Calculated properties

We ran r2SCAN meta-GGA on hafnium zirconium niobium nitride (HfZr₂NbN₄) [Pmmm, No. 47] and found that its lattice constant a is 3.204 Å, its cell parameter along the b axis is 4.515 Å, its lattice parameter c is 6.419 Å, its volumetric mass density is 9.117 g/cm^3 and its average distance from each atom to its closest neighbor is 2.234 Å.